Calculated properties

compound  space group  method  result
AuBiS2  R-3m, no. 166  GGA-PBEsol  calculated band gap E_g 0.6 eV
ordered Sn0.9Si0.1  I-4, no. 82  GGA-PBEsol  isotropic aggregate V_S 2.105 km/s; elastic Debye temperature θ_D 217.2 K